At the PET-OMat-S (machine-learned potential) level, the Mg-Pd-Zn compound MgPdZn₂ (#225) shows an elastic constant C11 of 87.90 GPa, an elastic constant C12 of 91.68 GPa and an elastic constant C44 of 71.74 GPa.
At the DFT (PBE) level, CsOSeTi (#25) shows a density of states within about 0.2 eV of the Fermi level of 0.461 states/eV per atom, a mean Fermi velocity of 1.804 10⁵ m/s, a spin polarisation near the Fermi level of 90.45 % and a largest spin moment on one atom of 0.767 μB.
At the DFT (PBEsol) level, palladous oxide (#225) (remark: doubtful: a missing or small moment may come from starting with too little spin, or none) shows an energy relative to the P42/mmc structure of 474.8 meV/atom.
At the MACE-MPA-0 (machine-learned potential) level, Ti5CN4 (C2/m) (-2% biaxial strain in the (001) plane) shows an energy relative to the unstrained cell of 15.16 meV/atom and a mean in-plane stress, positive in tension of -13.11 GPa.
According to LAK, a two-dimensional crystal of gallium monoselenide has a theoretical band gap of 2.36 eV.
At the DFT (PBEsol) level, the magnesium scandium oxide MgSc₂O₄ (#227) shows a density of 3.569 g/cm³, a mean distance to the nearest neighbour of 2.048 Å, a lattice constant a of 8.721 Å and a mean distance from the O site to its 4 nearest neighbours of 2.084 Å.
According to MACE-MPA-0 (machine-learned potential), the zirconium ruthenium nickel silicide ZrRuNiSi₂ (#119) (remark: without LO-TO splitting) has a highest zone-center phonon of 450 cm⁻¹.
According to r2SCAN meta-GGA, the Ru-Rh compound Ru₅Rh (#12) ((001) biaxial strain, ε = +1.6%) has a volume of 14.0 Å³ per atom.
According to PET-OMAD-S (machine-learned potential), C₇Si (#156) has an elastic constant C44 of 293.1 GPa, a Poisson's ratio (Hill average) of 0.129, a Vickers hardness (empirical estimate) of 49.23 GPa, a longitudinal speed of sound in a polycrystal of 14.89 km/s, a transverse speed of sound in a polycrystal of 9.716 km/s and an elastic Debye temperature of 1678 K.
According to r2SCAN+D3(BJ), alpha-PbO2-type tin(IV) oxide (remark: without LO-TO splitting) has a highest zone-center phonon of 752 cm⁻¹. When SnO2 (rutile, P42/mnm) is measured, the highest zone-centre phonon is 782 cm⁻¹ (single crystal, B2g, Raman active).
According to PW91, NiAl (P213) (on the lattice of PtAl) has a density of states within about 0.2 eV of the Fermi level of 0.388 states/eV per atom.
According to SevenNet-l3i5 (machine-learned potential), the magnesium zinc telluride MgZn₂Te₃ (#44) has a formation energy of -0.61 eV per atom.